- Ni$_3$Si (space group Pm$\bar{3}$m), migration of the carbon interstitial: RPBE on rescaled r2SCAN geometries (remark: not checked against measurements) 3D migration energy barrier E$_m$ without zero-point correction 1.93 eV, ZPE-corrected 3D migration barrier (ZPE from r2SCAN) 1.87 eV
- the gas-phase reaction MoOCl4 + SiH(OSiH3)3 → MoO(Si(OSiH3)3)Cl3 + HCl, second reactant: a molecular model of a hydride; surface modeled: silica: transition-state theory with Eckart tunneling on ωB97M-V//ωB97X-D3(BJ) (ωB97X-V for some structures) (remark: not checked against measurements) log₁₀[k$_∞$(100 °C)/(cm³ molec⁻¹ s⁻¹)] -30.0, log₁₀[k$_∞$(200 °C)/(cm³ molec⁻¹ s⁻¹)] -26.8, log₁₀[k$_∞$(300 °C)/(cm³ molec⁻¹ s⁻¹)] -24.7, log₁₀[k$_∞$(400 °C)/(cm³ molec⁻¹ s⁻¹)] -23.2